Calculated properties

With r2SCAN+rVV10, we obtain for the (2-1-13) surface of Na6Bi2O (space group R-3) a specific surface energy of 0.4 J/m^2.